Simulation summary

the FeMg2BaH8 (10-10) surface (#164) (7.8 Å thick) was studied in MS2, where its CBM depth below vacuum equals 1.78 eV.